DFT results

Task: estimate the r²SCAN on r²SCAN+rVV10 geometries result for a Cl atom (in Cl3Si; bonded to Si, and to Ir of the surface) of reacted Si2Cl6 (split into Cl2Si (on Ir), Cl3Si (on Ir) and Cl (on Ir)) on clean Ir(111) (at a coverage of 0.98/nm²) (remark: other products may be lower).
Answer: Bader effective charge of chlorine in the ground state -0.63 e, final-state Bader charge of Cl, including the core-hole charge -0.06 e and screening electrons gained by the adsorbate with the core hole (Bader count, which overstates charge transfer) 0.76

Task: estimate the r²SCAN on r²SCAN+rVV10 geometries result for a Cl atom (bonded to W, and to Ru of the surface; one of 2 alike) of intact adsorbed WCl6 on bare RuAl(110) surface (at a coverage of 1.00/nm²) (remark: at best metastable, as a reacted form is lower).
Answer: Bader effective charge of chlorine in the ground state -0.53 e, final-state Bader charge of Cl, including the core-hole charge -0.05 e and screening electrons gained by the adsorbate with the core hole (Bader count, which overstates charge transfer) 0.73

Task: estimate the r²SCAN on r²SCAN+rVV10 geometries result for a Cl atom (in Cl3Si; bonded to Si, and to Cu of the surface) of reacted SiCl4 (split into Cl3Si (on Cu) and Cl (on Cu)) on clean Cu(111) (at a coverage of 1.14/nm²) (remark: other products may be lower).
Answer: Bader effective charge of chlorine in the ground state -0.72 e, final-state Bader charge of Cl, including the core-hole charge -0.07 e and screening electrons gained by the adsorbate with the core hole (Bader count, which overstates charge transfer) 0.61

Task: estimate the r2SCAN result for an additional Cl atom in a-MoN (in one cell, at the most stable site, with nearby atoms Mo 2.38, Mo 2.41, Mo 2.49, N 2.61, N 2.71 Å away) (remark: a most stable site has a host atom moved to another place, and a lower one may have been missed; a learned potential made the glass).
Answer: Cl Bader charge -0.61 e, approximate partial volume of Cl 9.9 Å³ and largest single-atom displacement in the host matrix (species: N) 2.88 Å